Simulation summary

gaseous Co(CF3)(CO)3, name: tricarbonyl(trifluoromethyl)cobalt
functional: ωB97X-D3(BJ)
remark: a ground state's spin is unsure
zero-point energy: 1.057 eV

diamond cubic Si (No. 227), Au_Si-Mn_i associate, charge 0, spin 2, about Cs symmetry, nucleus: Si with 4 Si at 2.32 to 2.36 Å, 4.83 Å from the atom with the most spin
functional: r2SCAN on HSE06 geometries
remark: sensitive to the k-mesh; the isotropic part lacks core polarization
isotropic ²⁹Si hyperfine coupling a: -14.0 MHz
axial ²⁹Si hyperfine coupling b (A∥ = a + 2b): -1.64 MHz

non-crystalline In-Zn oxide of metal composition In:Zn = 1:5, O atom (bonded to 1 In and 3 Zn; 3.00 Å from the defect) at an O vacancy (charge +2; the missing O was bonded to 1 In and 3 Zn; nearest metals Zn at 2.2 Å, In at 2.3 Å, Zn at 2.3 Å, Zn at 2.5 Å and Zn at 3.3 Å)
functional: r²SCAN
remark: such values missed their lab check; a learned potential made the glass
quadrupole coupling C_Q of ¹⁷O: -2.11 MHz
field-gradient asymmetry η: 0.70

wurtzite AlN (No. 186), Y_Al center, net spin 1 μB at charge +1 and 0 μB at charge 0
functional: HISS
remark: such values missed their lab check
relaxation energy (charge +1, from the geometry of charge 0): 0.86 eV
Huang Rhys factor (charge +1, from the geometry of charge 0): 17
effective phonon energy (charge +1, along the +1/0 configuration coordinate): 43 meV
relaxation energy (charge 0, from the geometry of charge +1): 0.93 eV
Huang Rhys factor (charge 0, from the geometry of charge +1): 18
effective phonon energy (charge 0, along the +1/0 configuration coordinate): 46 meV

AuAl2 (No. 225), substrate-free layer, 0.64 nm thick, parallel to the (110) plane, 3 atomic layers, 300 K, current along [1-10]
functional: RPBE on rescaled r2SCAN geometries
remark: not checked against measurements
ballistic conductance per width: 5.99 G₀/nm
ballistic conductance per cross-sectional area: 0.718 ×10¹⁵ S/m²
ratio to the bulk's ballistic conductance per area: 1.03
ratio to the bulk's conductivity (at the same constant relaxation time): 0.814

GaN(0001) with an Cl to top-Ga ratio of 3:4, one impact of a neutral 15 eV Ar atom, incident along the normal, aimed at a point 0.1 Å from the highest Ga atom, on a line that passes 1.78 Å from Cl 1.8 Å above the top and 1.85 Å from Cl 1.8 Å above the top, slab at 0 K, depths below the host's highest atom, negative above it
functional: r2SCAN molecular dynamics
remark: one trajectory, not a mean
gain in potential energy (at 386.5 fs): 4.79 eV

α-cristobalite SiO2(101) with 4.9 single silanols per nm², etch step (*NH)SiF3 + HCl(g) → *NH2 + SiClF3(g) (HCl breaking the last Si-N back bond), 1.63 nm² cell
functional: RPBE//r2SCAN+rVV10
remark: not checked against measurements; the reference surface relaxed to a lower form
adsorption energy before reaction (negative if bound): 0.00 eV
reaction energy (from the separated reactants to the separated products): -0.30 eV
reaction energy (from the separated reactants to the adsorbed products, before desorption): -0.18 eV
desorption energy of the gaseous product: -0.12 eV

α-Al2O3 (0001) (hydroxylated, bridging OH: 15.3 nm⁻²), C atom (bonded to 2 H, N and C) of intact adsorbed AlH3(NEtMe2), coverage 0.73 per nm²
functional: HSE06 ΔSCF on r2SCAN+rVV10 geometries
remark: its lab check passed, but had no case like this
core-level C 1s binding energy (from the vacuum level of the adsorbate-free surface, calibrated to one measured line): 290.92 eV

Ru/o-ZrO2/Ru stack in short circuit ((111)-oriented Pca2_1 film, (0001)-oriented metal), 6 cation planes thick, hcp Ru strained to fit the film, abrupt single-domain model, polarization counted from cubic fluorite, with 1/2 O removed for each outermost cation at its top interface, polarized away from the top interface
functional: PBEsol on r2SCAN+rVV10 geometries
remark: not checked against measurements
out-of-plane electric field in the film (negative if it opposes the polarization): 2.4 MV/cm

Pt diffusion along the Cu(111)/N-terminated TiN(111) coincidence interface, matched at 4:3 surface cells, rotated by 30°, TiN strained by -2.4% and -2.4%
functional: RPBE
remark: the same calculation in r2SCAN missed its lab check; an idealized interface
activation energy including any defect formation (along [-101]): 1.33 eV
activation energy including any defect formation (along [1-21]): 1.33 eV
activation energy in the easiest direction minus the bulk's: -0.72 eV
activation energy in the easiest direction minus the bulk's, plus the segregation energy: -0.75 eV

bare (110)-oriented tungsten surface, reacted SiH2(NEt2)2 (split into C8H21N2Si (on W) and H (on W)), coverage 0.67 per nm²
functional: r2SCAN on r2SCAN+rVV10 geometries
remark: other products may be lower
work function with the adsorbate: 3.69 eV

amorphous 3:2:1 indium-gallium-zinc oxide, O atom (bonded to 3 In and 1 Zn at 2.04 to 2.23 Å), defect-free, quenched sample 6
functional: LAK on r2SCAN geometries
remark: such values missed their lab check; a learned potential made the glass
quadrupole coupling C_Q of ¹⁷O: -2.05 MHz

uncharged 180-degree domain wall in monolayer PbGeTe2 with the SnS structure (Pb and Te below, Ge and Te above), started on a row with a lower metal, two walls per 6 cells
functional: r2SCAN+rVV10
remark: not checked against measurements; the wall may be at a saddle, and functionals differ widely
wall energy (negative if stripes are preferred): 49.83 meV/Å
peak polar displacement between the walls as a share of the uniform layer's: 0.97

bare Cu(111), C atom (bonded to 2 H, C and In) of intact adsorbed (3-dimethylaminopropyl)dimethylindium, coverage 1.14 per nm²
functional: PBEsol ΔSCF on r2SCAN+rVV10 geometries
remark: its lab check passed, but had no case like this; partly dissociated, with a bond stretched by over 18%; at best metastable, as a reacted form is lower
core-level C 1s binding energy (from the Fermi level, calibrated to one measured line): 283.06 eV

ZB InP, P_In center, net spin 1 μB at charge +1 and 0 μB at charge 0, in a metastable form at charge 0
functional: r²SCAN
remark: such energies were too low in their lab check
vertical photoionization energy (electron release from charge 0): 0.34 eV
vertical emission energy if radiative (hole capture at charge 0): 0.69 eV

neutral Si–N hydrolysis of Si(NH2)3-NH2 (Si3N4 cluster model) in water, 6 further explicit waters, in pure water, associative path
functional: PBE0-D3(BJ)/SMD//B3LYP-D4
remark: this method missed its lab check; the change with temperature is unreliable; ωB97M-V's Si-N barriers are far below those from measured etch rates
log10 of the Eyring rate per bond in s⁻¹ (80 °C, in pure water): 2.3
log10 of the Eyring rate per bond in s⁻¹ (160 °C, in pure water): 2.7

NbSi2 (P6222), Ir migration by the interstitial mechanism
functional: r²SCAN
remark: not checked against measurements
migration barrier (along [100]): 1.93 eV
migration barrier (in all three dimensions): 2.26 eV
solution energy at the highest saddle (against bulk Ir): 4.08 eV

GaAlSb2 (No. 115), Ni_Al center, an ordered alloy
functional: r2SCAN+rVV10
unpaired electrons (charge 0): 3
unpaired electrons (charge -1): 2
unpaired electrons (charge -2): 1
local moment on the Ni atom (charge 0, in its PAW sphere): 1.07 μB
local moment on the Ni atom (charge -1, in its PAW sphere): 0.95 μB
local moment on the Ni atom (charge -2, in its PAW sphere): 0.59 μB

solution-phase (water) oxidation of the Si-C bond of Si(OH)F2-CH3, a low-k organosilicate cluster model, by ethaneperoxoic acid, 3 further explicit waters, etchant at 1 mol/L, multistep oxidation
functional: r2SCAN-D4/SMD//B3LYP-D4
remark: this method missed its lab check
Gibbs energy barrier at 25 °C (largest rise from the reactants or any minimum reached first): 85.5 kJ/mol
log10 of the Eyring rate per bond in s⁻¹ (25 °C, 1 mol/L of etchant): -2.2

a single Nb adatom at a B step (with a triangular microfacet) of Ir(111)
functional: GGA-PBEsol
energy at the step's foot relative to the terrace: -1.002 eV

PF3 adsorbed on Al/Rh-terminated RhAl(110) precovered with 11.9 Al per nm², 1.01 nm² cell
functional: RPBE//rev-vdW-DF2
remark: the same calculation in rev-vdW-DF2 missed its lab check on clean surfaces
adsorption energy (negative if bound): 0.16 eV
change in adsorption energy from the clean surface (positive if weaker): 1.35 eV

HfZrO4 (No. 7), Sc_Hf-H_i associate, net spin 0 μB at charge 0 and 1 μB at charge -1
functional: HISS
remark: one charge is never the lowest (negative U); from an extrapolated curve; such barriers missed their lab check, and real ones can be far lower
classical capture barrier from the configuration-coordinate curves (electron capture at charge 0): 0.12 eV
Marcus capture barrier (electron capture at charge 0): 0.13 eV

CHOH* → COH* + H* elementary reaction on Si-terminated ZrSi2 ((021) facet, axes c < a < b)
functional: harmonic transition-state theory on r2SCAN+rVV10//rev-vdW-DF2
remark: the same calculation in rev-vdW-DF2 missed its lab check on barriers
log10 of the forward rate constant in s⁻¹ (200 °C): 3.0
log10 of the forward rate constant in s⁻¹ (300 °C): 4.8
log10 of the forward rate constant in s⁻¹ (400 °C): 6.1
log10 of the backward rate constant in s⁻¹ (300 °C, per site at unit coverages): 3.5

unsupported (0001) nanosheet of 7 cation layers taken from the wurtzite polymorph of AlN (P6_3mc), 2×2 cell, with 3 × (OH⁻ added on the positive face and H⁺ added on the negative face), doped with 1 Ga for Al per 33 Å² cell, dopants in the outermost cation layer at the polarization's positive face
functional: r2SCAN on r2SCAN+rVV10 geometries
remark: not checked against measurements; sensitive to the arrangement of H
change on doping in the vacuum-level step (polarization's positive face minus polarization's negative face): 0.02 eV